[vdW-DF3-opt2] ScCuBaSe3 (Cmcm): energy of formation = -1.56 eV/atom
[r2SCAN meta-GGA] RuO5P (C2/c): energy of formation = -1.67 eV/atom
[r2SCAN meta-GGA] CdCaB2O5 (P-1): energy of formation = -2.56 eV/atom
[r2SCAN+U] Cu2Mg3Co5O10 (P-1): energy of formation = -1.66 eV/atom